Computed values

Calculations on orthorhombic Ga3AlBP5 (space group Imm2) with GFN1-xTB (tight binding) yield a mean atomic volume of 20 Å³/atom.

With PET-MAD-S 1.6 (machine-learned potential), we obtain for tetragonal Ti8Hg (space group I4/mmm) (remark: without LO-TO splitting) a highest Γ-point phonon frequency of 232 cm-1.

Calculations on InAlS2 (space group C2/c) with HISS yield a theoretical energy band gap of 1.0 eV.

Calculations on orthorhombic ZrGeO4 (space group Cmmm) with RS-DDH yield a theoretical energy band gap of 3.4 eV.